Simulation summary

- Li4ScPu3Se8 (space group R-3m): HSE06 calculated bandgap energy 1.85 eV